Calculated properties

| formula | space group | case | theory | remark | log10 of the equilibrium concentration of dissolved S in atoms per host atom at 100 °C | log10 of the equilibrium concentration of dissolved S in atoms per host atom at 400 °C | log10 of the equilibrium concentration of dissolved S in atoms per host atom at 800 °C |
|---|---|---|---|---|---|---|---|
| titanium (Ti) | P6₃/mmc | S–vacancy complex, equilibrated vacancies, P_H₂S = P_H₂ = 1 bar, provided no compound phase forms | PBEsol on rescaled r2SCAN geometries | not checked against measurements; beyond the dilute limit, so only a formal value | 15.7 | 7.9 | 4.5 |